With DFT (PBE), we obtain for a neutral N vacancy in GaAlNAs (space group R3m) (28-atom cell, from the pure elements) an energy of formation of 0.51 eV.